Crystal, Symmetry, Case, Theory, Remark, Result
CGe6Si, P3m1, -, r2SCAN meta-GGA, doubtful, density of states N(E) averaged over approximately EF ± 0.2 eV 0.054 states/eV per atom
GaMnNi2 (100), I4/mmm, 7.5 Å film, vdW-DF-C09, -, magnetic moment per atom 1.03 μB/atom
TaNbMo2Al12, Pmmm, -, DFT (PBEsol), -, density of states N(E) averaged over approximately EF ± 0.4 eV 0.405 states/eV per atom
α-Ge2Mo (001), -, 8.5 Å film, rev-vdW-DF2, -, work function φ 4.17 eV